* beta-Si3N4 (P63/m), interstitial O next to interstitial O, in its lowest form at each charge: DD-r2SCAN (remark: not checked against measurements) defect relaxation volume in charge state -2 at E_F = E_VBM 11.4 Å³, Ω_rel for q = -2 with E_F at the conduction-band minimum 6.9 Å³, change in formation energy per unit tensile biaxial strain in the (001) plane for charge state -2 with the Fermi level at the valence band maximum -320 meV/%, lowest slope of formation energy vs. tensile strain among defect orientations, uniaxial stress along [100], charge -2, Fermi level at the valence band maximum -182 meV/%, max. dE_f/dε over orientations (uniaxial stress ∥ [100], tensile ε > 0, q = -2, E_F = E_VBM) -17 meV/%
* polar orthorhombic ZrO₂ (space group Pca2₁), (111) thin film under 0% biaxial strain: r2SCAN+rVV10 mean Born dynamical charge of Zr 5.38 e, mean Born dynamical charge of O -2.69 e
* gaseous Ga(NHMe)3⁺, doublet, cation of: tris(methylamido)gallium: ωB97X-D3(BJ) Hirshfeld charge on Ga 0.65 e, least positive Hirshfeld charge on one methylamido ligand -0.04 e, most positive Hirshfeld charge on one methylamido ligand 0.43 e, Hirshfeld N_α − N_β for the Ga atom 0.02, lowest Hirshfeld spin population on one methylamido ligand 0.03, highest Hirshfeld spin population on one methylamido ligand 0.93
* IGZO (P2/m), aluminum–vacancy defect pair (Al(Ga)–V(In)), Ga and Zn ordered in rows, charge -3, on the In site with 6 O at 2.15 to 2.21 Å, atom: O with 1 Al at 1.78 Å and 2 In at 2.12 Å, 1.8 Å from the defect: r2SCAN ΔSCF (remark: such values missed their lab check) O 1s binding energy shift with respect to the corresponding site in the pristine bulk -1.68 eV, O 1s XPS chemical shift vs. the mean of all oxygen sites in the defect-free crystal -1.78 eV, initial-state term of ΔE_B(O 1s) (defective minus perfect crystal, same site) -2.05 eV, screening contribution to the O 1s binding-energy shift with respect to the corresponding site in the pristine crystal 0.37 eV
* hcp Ru(0001) / 3 atomic planes of Ta-terminated WC-type TaN(0001) / hcp Ru(0001) junction, layers named in order from the bottom, domain matching 16:13:16 in surface cells, strain within 1.4%, close-packed rows offset in azimuth by 14° then 14° relative to the preceding layer: RPBE (remark: the same calculation in r2SCAN missed its lab check; an idealized interface; a layer is distorted or partly rebuilt; a lower structure may exist) adhesion strength as work of adhesion, TaN to overlying Ru 4.99 J/m2
* gaseous IrF, name: iridium monofluoride: PBE0-D3(BJ)//ωB97X-D3(BJ) (remark: the singlet is spin-contaminated, so the true gap is probably about twice this) E(singlet) − E(triplet) 0.31 eV
* gas-phase abstraction from TaI₅ by atomic hydrogen to form TaI₄ and HI: ωB97M-V//ωB97X-D3(BJ) ratio of the Eckart tunneling-corrected to the uncorrected rate constant for the highest TS at 100 °C 1.1, ratio of the Eckart tunneling-corrected to the uncorrected rate constant for the highest TS at 200 °C 1, ratio of the Eckart tunneling-corrected to the uncorrected rate constant for the highest TS at 300 °C 1, ratio of the Eckart tunneling-corrected to the uncorrected rate constant for the highest TS at 400 °C 1
* a (100) superlattice of rutile TiO2 and HfO2, 3 and 1 cation planes in turn, stress-free, space group P2, the ideal rutile cell's axes, single domain at 0 K and fixed strain: r2SCAN+rVV10 with PBEsol's Born charges and ε∞ (remark: this method missed its lab check; the cell is polar, so this may be a frozen ferroelectric's response; undoped rutile TiO2 comes out much too soft) smallest eigenvalue of the static dielectric tensor 64.4, second-largest principal static dielectric constant 81.7, largest principal component of the total (electronic + ionic) static dielectric tensor 121
* gas-phase dissociative ionization e⁻ + tfac → CH3C(O)CHCCF3⁺ (as loosely held pieces) + O + 2 e⁻, parent molecule: the neutral radical of the trifluoroacetylacetonato ligand: ωB97M-V//ωB97X-D3(BJ) (remark: not checked against measurements) thermochemical threshold E_th(0 K) 13.01 eV
* monoclinic hafnium oxide, fluorine substituting for oxygen (F(O)), charge 0, spin 1/2, on the O site with 3 Hf at a mean 2.08 Å, about C1 symmetry, nucleus: Hf with 7 O at 2.05 to 2.24 Å, 3.38 Å from the atom with the most spin: r2SCAN on HSE06 geometries net spin within the atom's Voronoi cell 0.033 electrons
* P21/c HfO₂ with 6.25% of the cations replaced by Al, charge-balanced by O vacancies at 1.56% site concentration, Hf₃₀Al₂O₆₃ SQS supercell, one configuration, matched to the polar phase's (111) plane at +2% biaxial strain, own lowest-energy orientation: r2SCAN+rVV10 average Bader charge of Al 2.59 e, average Bader charge of Hf 2.72 e, average Bader charge of O -1.38 e
* adsorbate-free CoSi₂(111) cut to expose an intact Si-Co-Si sandwich layer, surface Co atom (bonded to 7 Si, and to I of the adsorbate; 0.5 Å below the adsorbate-free surface's top heavy atom) beside reacted HI (split into I (on Co and Si) and H (on Co)), coverage 0.91 × 10¹⁴ cm⁻²: RPBE ΔSCF on r2SCAN+rVV10 geometries (remark: its lab check passed, but had no case like this; its calibration, in a metal, may not carry over; other products may be lower) Co 2p3/2 core-level binding energy relative to E_F (calibrated against one experimental peak) 778.32 eV